{"compound": "NiAs-type BaO", "space_group": "P63/mmc", "system": "(10-10) surface", "method": "r²SCAN+rVV10", "surface energy [J/m²]": 0.9}
{"compound": "CuAlO2", "space_group": "Pna21", "system": "(010) surface", "method": "DFT-r2SCAN", "remark": "perhaps lowered by a distortion", "surface energy [J/m²]": 1.2}
{"compound": "La2CoSi", "space_group": "P63/mmc", "method": "DFT-r2SCAN", "formation enthalpy [eV atom⁻¹]": -0.4}
{"compound": "La2(O2)3", "space_group": "R-3c", "system": "(11-20) surface", "method": "DFT-r2SCAN", "surface energy [J/m²]": 0.8}
{"compound": "Tl2LaP2S7", "space_group": "C2/m", "system": "(20-1) surface", "method": "r²SCAN+rVV10", "electron affinity at the semilocal level [eV]": 3.30, "semilocal IP [eV]": 5.69}
{"compound": "K2Ba3Hf2O5ClF5", "space_group": "P4/nmm", "method": "DFT-r2SCAN", "calculated Eg (direct) [eV]": 4.50}
{"compound": "Ti4ON3", "space_group": "R-3m", "system": "(01-18) surface, slab: large", "method": "DFT-r2SCAN", "r²SCAN ΔE_ads(H) [eV]": -0.43}
{"compound": "Cs9K3Fe2W4O24", "space_group": "P-3m1", "method": "r²SCAN+U", "modulus of elasticity in shear [GPa]": 12, "elastic modulus [GPa]": 32}